Simulation summary

isolated system of one neutral technetium atom and one neutral lead atom, lowest electronic state found, head-on collision, vs. center-of-mass energy / scalar-relativistic CCSD(T) (remark: not checked against measurements) / distance of closest approach at 300 eV: 0.997 Å / distance of closest approach at 1000 eV: 0.748 Å / distance of closest approach at 3000 eV: 0.548 Å